Formula	Space group	Method	Computed smallest direct gap [eV]	Computed SOC-corrected band gap [eV]
CsSiB3O7	Pna21, no. 33	HSE06	7.32	7.32